Calculated properties

| formula | system | method | shortest bond from adsorbate Cl to surface Ta [Å] |
|---|---|---|---|
| ClF₃ on unpassivated, bare Ta(110) | coverage 0.81 per nm², reacted: split into Cl (on Ta) and 3 × F (on Ta), 3 Cl-F bonds opened | rev-vdW-DF2 | 2.58 |